Simulation summary

BaNiRhP2 (space group I-4m2, no. 119)
functional: AM05
remark: without LO-TO splitting
highest Γ-point phonon frequency: 376 cm^-1

VWSe2Te2 (space group P3m1)
functional: SCAN+rVV10
magnetic moment: 0.2 μB/atom